DFT results

- zinc germanium arsenide (110)/copper aluminum diselenide (110): r2SCAN+rVV10 with dielectric-dependent hybrid r2SCAN band edges (remark: not checked against measurements) valence offset (film less substrate) 0.82 eV, conduction offset (film less substrate) -0.76 eV
- zinc selenide (110)/BaB2Se6(001): r2SCAN+rVV10 with HSE06 band edges valence offset (film less substrate) -0.13 eV, conduction offset (film less substrate) -0.38 eV